When the (011) face of Y-Mg-Co-Ni compound YMgCo<sub>2</sub>Ni<sub>2</sub> (space group Imm2) is calculated with RPBE, the energy of hydrogen adsorption with the revised Perdew–Burke–Ernzerhof (RPBE) functional is -0.71 eV, the *NH<sub>2</sub> adsorption energy ΔE from RPBE is -1.10 eV and the E<sub>ads</sub>(H) − E<sub>ads</sub>(NH<sub>2</sub>) (RPBE) is 0.39 eV.
When Cl in an interstitial position in magnesium zinc telluride (Mg<sub>2</sub>ZnTe<sub>3</sub>) (space group Cc) is calculated with r2SCAN+rVV10 (remark: may include the filling of a band), the binding energy E<sub>b</sub> of one inserted Cl atom is 0.00 eV.
When SnRh2U (space group I4/mmm) is calculated with r²SCAN, the maximum on-site magnetic moment is 2.06 μB, the μ<sub>0M</sub> is 0.41 T, the magnitude of the spin polarization at the Fermi level is 43 % and the energetic preference for ferromagnetism over the lowest-lying alternative ordering is 22 meV per magnetic atom.
When Cu<sub>16</sub>Mg<sub>8</sub>RhGe<sub>7</sub>Te<sub>32</sub> (space group I-42m) is calculated with r2SCAN+rVV10, the mean atomic volume is 27.9 Å^3/atom.
When Pb3TiO5 (space group Pmmn) is calculated with the study of doping limits (r2SCAN+rVV10, against HSE06's band edges), the lowest Fermi level attainable by p-type doping, referenced to the VBM is 0.38 eV and the n-type Fermi-level pinning position below the conduction band edge is 0.55 eV.
When the La-Fe-Al compound LaFe<sub>2</sub>Al<sub>10</sub> (space group Cmcm) is calculated with r²SCAN, the mean atomic volume is 15.9 Å^3/atom.
When yttrium sesquitelluride (space group Fddd) is calculated with HSE, the theoretical smallest direct band-gap energy E<sub>g</sub>,dir is 1.29 eV.
We ran r²SCAN on nickel indium antimonide (Ni<sub>9</sub>InSb<sub>2</sub>) (space group P4/mmm) and found that its heat of formation is -0.09 eV/atom.
We ran r²SCAN on In<sub>3</sub>AsS<sub>3</sub> (space group Cm) and found that its mean atomic volume is 28.1 Å^3/atom.
We ran HSE on calcium silver oxide (CaAg<sub>2</sub>O<sub>4</sub>) (space group I4<sub>1</sub>/a) and found that its magnetic moment is 0.00 μB per atom.
When SrAg<sub>2</sub>GeSe<sub>4</sub> (space group I222) is calculated with r²SCAN, the magnetic moment is 0.00 μB per atom.
We ran r2SCAN+rVV10 on thallium silver sulfide (TlAgS) (space group Pnma) and found that its shear elastic modulus is 15 GPa and its Young's modulus is 40 GPa.